First-principles data

With r2SCAN+rVV10, we obtain for GaAlSi₂As₂ [P6₃mc, hexagonal] a B_0 of 81 GPa. Calculations on Ca₂Ti₂SnO₈ [C2/m, monoclinic] with r2SCAN+rVV10 yield a B_0 of 136 GPa. Calculations on Ni2FeO4 [Fd-3m] with DFT-r2SCAN yield a B_0 of 206 GPa. With r2SCAN+rVV10, we obtain for La₂O₂(O₂) [P1̄, triclinic] a B_0 of 88 GPa. With DFT-r2SCAN, we obtain for CoZnIn₂ [P4₂/mnm, tetragonal] a B_0 of 90 GPa. With DFT-r2SCAN, we obtain for Sc₄TiN₅ [I4/m, tetragonal] a B_0 of 229 GPa. Calculations on TiMoSi₄ [P4/mmm, tetragonal] with DFT-r2SCAN yield a B_0 of 179 GPa. With r2SCAN+U, we obtain for Ag₂Co₂In(PO₄)₃ [C2/c, monoclinic] a B_0 of 129 GPa. With r2SCAN+rVV10, we obtain for B₆Sb [R3̄m, rhombohedral] a B_0 of 170 GPa. With DFT-PBEsol, we obtain for LaZnSi [P-6m2] a B_0 of 81 GPa. Calculations on Ca2FeOsO6 [Pca21] with r2SCAN+U yield a B_0 of 175 GPa. With r2SCAN+rVV10, we obtain for ThBiSb [Pnma, orthorhombic] a B_0 of 75 GPa. Calculations on K2SnP2 [Ibam] with r2SCAN+rVV10 yield a B_0 of 26 GPa. With DFT-r2SCAN, we obtain for Ag6GeO4(SO4) [I41/amd] a B_0 of 80 GPa. Calculations on ZnSc₈Hf₃Zr₄N₁₆ [R3m, rhombohedral] with DFT-r2SCAN yield a B_0 of 233 GPa. With DFT-r2SCAN, we obtain for W₅B₄C₃ [P6̄m2, hexagonal] a B_0 of 365 GPa.